We ran HSE (33% exact exchange) defect energies in mass action on SnSe doped to 10^18.8 cm⁻³ with sodium and grown at 420 °C with the anion chemical potential a fraction 1 of the way from the anion-poor to the anion-rich limit and found that its log₁₀ of the hole density in cm⁻³ is 18.92, its decimal logarithm of the compensation charge density in cm⁻³ is 13.73 and its thermodynamic supersaturation is -0.130 eV.
When SnO grown in a hydrogen ambient (10^−3 bar, 700 °C, anion share 1) with In at a doping level of 10^19.8 cm⁻³ is calculated with VASP (PBEsol) (remark: hydrogen from H2 or its compound with the anion, whichever gives it the lower chemical potential), the log₁₀ of the hole density in cm⁻³ is 19.87, the EA − EV is 0.0606 eV and the thermodynamic supersaturation is -0.0331 eV.
We ran VASP (PBEsol with hybrid band edges) on ZnTe grown at 770 °C and anion share 0.96 with Li and S doping concentrations of 10^18.85 and 10^20.7 cm⁻³ and found that its log₁₀ of the hole density in cm⁻³ is 18.31, its decimal logarithm of the compensation charge density in cm⁻³ is 18.34 and its thermodynamic supersaturation is 0.0540 eV.
We ran our DFT code (r²SCAN) on cubic (3C) SiC with aluminum doping of 10^18 cm⁻³, grown at 1800 °C and anion share 0.8 and found that its log₁₀ of the hole density in cm⁻³ is 17.91, its EA − EV is 0.0839 eV and its thermodynamic supersaturation is -1.25 eV.
When WS₂ doped to 10^20.45 cm⁻³ with niobium and grown at 1100 °C with the anion chemical potential a fraction 0.9 of the way from the anion-poor to the anion-rich limit is calculated with HSE06 defect energies with mass action, the log₁₀ of the hole density in cm⁻³ is 20.45 and the thermodynamic supersaturation is -0.167 eV.
When AlSb doped to 10^18.5 cm⁻³ with silicon and grown at 900 °C with the anion chemical potential a fraction 0 of the way from the anion-poor to the anion-rich limit is calculated with VASP (PBEsol with hybrid band edges), the log₁₀ of the hole density in cm⁻³ is 18.49, the EA − EV is 0.0288 eV, the log10 of the solubility limit in cm⁻³ is 19.36 and the thermodynamic supersaturation is -0.333 eV.
When SnS containing 50% SnSe, grown at 625 °C at an anion share of 1 and doped with sodium (10^19.1 cm⁻³) and chlorine (10^16.3 cm⁻³) is calculated with VASP (PBEsol with hybrid band edges), the log₁₀ of the hole density in cm⁻³ is 19.66, the decimal logarithm of the compensation charge density in cm⁻³ is 16.19, the log10 of the solubility limit in cm⁻³ is 20.38 and the thermodynamic supersaturation is -0.164 eV.
We ran HSE (25% exact exchange in Si, 33% in Ge) defect energies with mass action on Si, doped with 10^18.15 cm⁻³ B, grown at 1000 °C and found that its log₁₀ of the hole density in cm⁻³ is 18.11, its log10 of the solubility limit in cm⁻³ is 19.27 and its thermodynamic supersaturation is -0.377 eV.
We ran HSE (33% exact exchange) defect energies in mass action on InP doped to 10^18.3 cm⁻³ with magnesium and grown at 1000 °C with the anion chemical potential a fraction 0.6 of the way from the anion-poor to the anion-rich limit and found that its log₁₀ of the hole density in cm⁻³ is 18.11.
We ran VASP (PBEsol with hybrid band edges) on SnS doped to 10^19.7 cm⁻³ with sodium and grown at 500 °C with the anion chemical potential a fraction 1 of the way from the anion-poor to the anion-rich limit and found that its log₁₀ of the hole density in cm⁻³ is 19.72, its EA − EV is 0.00140 eV, its decimal logarithm of the compensation charge density in cm⁻³ is 13.84 and its thermodynamic supersaturation is -0.197 eV.
When AlSb doped to 10^19.7 cm⁻³ with germanium and grown at 900 °C with the anion chemical potential a fraction 0 of the way from the anion-poor to the anion-rich limit is calculated with HSE (33% exact exchange) defect energies in mass action, the log₁₀ of the hole density in cm⁻³ is 19.69, the log10 of the solubility limit in cm⁻³ is 19.99 and the thermodynamic supersaturation is -0.134 eV.
When as-grown Ge:Al (Al concentration 10^20.47 cm⁻³, growth at 900 °C) is calculated with our DFT code (r²SCAN), the log₁₀ of the hole density in cm⁻³ is 20.47.
When CuI, doped with 10^17 cm⁻³ Na, grown at 250 °C with anion share 0.74 is calculated with HSE (33% exact exchange) defect energies in mass action, the log₁₀ of the hole density in cm⁻³ is 19.92, the log10 of the solubility limit in cm⁻³ is 13.18 and the thermodynamic supersaturation is 0.396 eV.
When GaAs doped to 10^19 cm⁻³ with beryllium and grown at 1000 °C with the anion chemical potential a fraction 0.7 of the way from the anion-poor to the anion-rich limit is calculated with our DFT code (r²SCAN), the log₁₀ of the hole density in cm⁻³ is 19.00, the decimal logarithm of the compensation charge density in cm⁻³ is 15.26, the log10 of the solubility limit in cm⁻³ is 20.72 and the thermodynamic supersaturation is -0.978 eV.
We ran VASP (PBEsol) on Ga-doped (10^20 cm⁻³) SiGe with x_Ge = 41% and a growth temperature of 500 °C and found that its log₁₀ of the hole density in cm⁻³ is 20.00 and its thermodynamic supersaturation is 0.0220 eV.
We ran VASP (PBEsol with hybrid band edges) on Ge, doped with 10^20.35 cm⁻³ Ga, grown at 400 °C with 10^−1 bar of hydrogen, annealed at 300 °C and found that its log₁₀ of the hole density in cm⁻³ is 20.35.
When MoS2, doped with 10^17 cm⁻³ P, grown at 700 °C with anion share 0 is calculated with VASP (PBEsol with hybrid band edges), the log₁₀ of the hole density in cm⁻³ is 15.84 and the thermodynamic supersaturation is 0.604 eV.
We ran our DFT code (r²SCAN) on GaAs doped to 10^19.1 cm⁻³ with cadmium and grown at 475 °C with the anion chemical potential a fraction 0.7 of the way from the anion-poor to the anion-rich limit and found that its log₁₀ of the hole density in cm⁻³ is 19.10, its EA − EV is 0.0278 eV and its thermodynamic supersaturation is 0.0341 eV.
When CuGaSe2, doped with 10^16 cm⁻³ Be, grown at 950 °C with anion share 1 and copper share 1 is calculated with VASP (PBEsol with hybrid band edges), the log₁₀ of the hole density in cm⁻³ is 18.58, the decimal logarithm of the compensation charge density in cm⁻³ is 20.54 and the thermodynamic supersaturation is -1.23 eV.
When WSe2, doped with 10^20.6 cm⁻³ Nb, grown at 1100 °C with anion share 0.62 is calculated with VASP (PBEsol), the log₁₀ of the hole density in cm⁻³ is 20.60, the EA − EV is 0.0789 eV, the log10 of the solubility limit in cm⁻³ is 21.23 and the thermodynamic supersaturation is -0.445 eV.
We ran HSE (25% exact exchange, 33% in cubic BN) defect energies in mass action on a crystal of BAs with beryllium doping of 10^18.78 per cm³, thermally annealed at 700 °C following 900 °C growth at anion share 0.5 under hydrogen at 10^−1 bar and found that its log₁₀ of the hole density in cm⁻³ is 18.78, its log10 of the solubility limit in cm⁻³ is 19.02 and its thermodynamic supersaturation is -0.115 eV.
We ran VASP (PBEsol with hybrid band edges) on GaP grown in a hydrogen ambient (10^0 bar, 620 °C, anion share 0.55) with Zn at a doping level of 10^19.5 cm⁻³ and found that its log₁₀ of the hole density in cm⁻³ is 18.54, its EA − EV is 0.0451 eV and its thermodynamic supersaturation is 0.0769 eV.
When GaAs doped to 10^17.55 cm⁻³ with magnesium and grown at 700 °C with the anion chemical potential a fraction 0.5 of the way from the anion-poor to the anion-rich limit is calculated with HSE (33% exact exchange) defect energies in mass action, the log₁₀ of the hole density in cm⁻³ is 17.50 and the thermodynamic supersaturation is -0.338 eV.
We ran HSE (33% exact exchange) defect energies in mass action on ZnTe doped to 10^19.87 cm⁻³ with phosphorus and grown at 1000 °C with the anion chemical potential a fraction 0.2 of the way from the anion-poor to the anion-rich limit and found that its log₁₀ of the hole density in cm⁻³ is 19.77, its decimal logarithm of the compensation charge density in cm⁻³ is 18.96 and its thermodynamic supersaturation is 0.0653 eV.
When as-grown Si:Ga (Ga concentration 10^19.55 cm⁻³, growth at 1200 °C) is calculated with our DFT code (r²SCAN), the log₁₀ of the hole density in cm⁻³ is 19.55, the EA − EV is 0.0398 eV, the log10 of the solubility limit in cm⁻³ is 20.51 and the thermodynamic supersaturation is -0.451 eV.
We ran our DFT code (r²SCAN) on CuInS₂ doped to 10^20.7 cm⁻³ with lithium, grown at 950 °C in 10^−2 bar of hydrogen with anion and copper shares of 1 and 1 respectively, and subsequently annealed at 400 °C (remark: hydrogen from H2 or its compound with the anion, whichever gives it the lower chemical potential) and found that its log₁₀ of the hole density in cm⁻³ is 21.04, its decimal logarithm of the compensation charge density in cm⁻³ is 17.94 and its thermodynamic supersaturation is -0.570 eV.
When GaSe, doped with 10^18.31 cm⁻³ Cd, grown at 620 °C with anion share 1 is calculated with VASP (PBEsol), the log₁₀ of the hole density in cm⁻³ is 18.11, the decimal logarithm of the compensation charge density in cm⁻³ is 15.29 and the thermodynamic supersaturation is 0.210 eV.
When CuAlO2 with 50% CuGaO2, doped with 10^20.5 cm⁻³ Mg, grown at 950 °C with anion share 0.6 and copper share 1 and 10^−2 bar of hydrogen, annealed at 600 °C is calculated with our DFT code (r²SCAN) (remark: hydrogen from H2 or its compound with the anion, whichever gives it the lower chemical potential), the log₁₀ of the hole density in cm⁻³ is 19.48 and the thermodynamic supersaturation is -0.652 eV.
We ran VASP (PBEsol) on Si with 5% Ge, doped with 10^16.1 cm⁻³ Al, grown at 700 °C and found that its log₁₀ of the hole density in cm⁻³ is 16.42 and its thermodynamic supersaturation is -0.541 eV.
We ran VASP (PBEsol) on AlSb containing 10% AlAs, grown at 900 °C at an anion share of 0 and doped with silicon (10^19.78 cm⁻³) and tellurium (10^19.5 cm⁻³) and found that its log₁₀ of the hole density in cm⁻³ is 19.45, its log10 of the solubility limit in cm⁻³ is 19.94 and its thermodynamic supersaturation is -0.0938 eV.
We ran VASP (PBEsol with hybrid band edges) on ZnSe grown in a hydrogen ambient (10^0 bar, 700 °C, anion share 0.45) with N at a doping level of 10^19.55 cm⁻³ (remark: an upper limit) and found that its log₁₀ of the hole density in cm⁻³ is 0.0000.
When GaSb doped to 10^19.4 cm⁻³ with zinc and grown at 700 °C with the anion chemical potential a fraction 0.65 of the way from the anion-poor to the anion-rich limit is calculated with VASP (PBEsol with hybrid band edges), the log₁₀ of the hole density in cm⁻³ is 19.40, the EA − EV is 0.0107 eV, the decimal logarithm of the compensation charge density in cm⁻³ is 16.11 and the thermodynamic supersaturation is -0.501 eV.